crystal	space group	theory	calculated bandgap energy [eV]	observed
tetragonal NO5Re2	P4/mmm	r2SCAN meta-GGA	0.00	-
orthorhombic IrSbSe	Pmn21	HSE06 hybrid DFT	0.81	-
orthorhombic GeMg2O4	Imma	HSE06 hybrid DFT	4.93	GeMg2O4 (spinel, Fd-3m): optical gap 5.1 eV (film, spectroscopic ellipsometry)
trigonal As2Cd2Ra	P-3m1	HSE06 hybrid DFT	0.51	-